Calculated properties

Task: estimate the optB86b-vdW result for Ti<sub>2</sub>CN (R-3m).
Answer: net magnetic moment 0.00 μB/atom

Q: What does r2SCAN give for TiWRe (P4mm)?
A: The net magnetic moment is 0.00 μB/atom.

Task: estimate the r2SCAN result for Hf<sub>3</sub>GaC (Cmcm).
Answer: net magnetic moment 0.00 μB/atom

Task: estimate the r2SCAN result for GdZnTl (P6<sub>3</sub>/mmc) (remark: the magnetic order is undecided).
Answer: net magnetic moment 2.49 μB/atom

Q: What does r2SCAN give for AgZn2AlS4 (I-4)?
A: The net magnetic moment is 0.00 μB/atom.

Q: What does r2SCAN give for Gd<sub>3</sub>Ni<sub>6</sub>Al<sub>2</sub> (Im-3m)?
A: The net magnetic moment is 2.04 μB/atom.

Q: What does r2SCAN give for UIr<sub>2</sub>Ge<sub>2</sub> (P4/nmm)?
A: The net magnetic moment is 0.00 μB/atom.

Task: estimate the r2SCAN result for Y<sub>2</sub>Tc<sub>2</sub>C<sub>3</sub> (C2/m).
Answer: net magnetic moment 0.00 μB/atom

Task: estimate the r²SCAN+rVV10 result for PtRhTe<sub>3</sub> (R-3m).
Answer: net magnetic moment 0.00 μB/atom

Task: estimate the r2SCAN result for Li<sub>3</sub>Cu<sub>2</sub>Al<sub>4</sub> (P-3m1).
Answer: net magnetic moment 0.00 μB/atom

Q: What does HSE06+D3 give for yellow-phase RbSnI<sub>3</sub>?
A: The net magnetic moment is 0.00 μB/atom.

Task: estimate the rev-vdW-DF2 result for CF<sub>4</sub> phase II.
Answer: net magnetic moment 0.00 μB/atom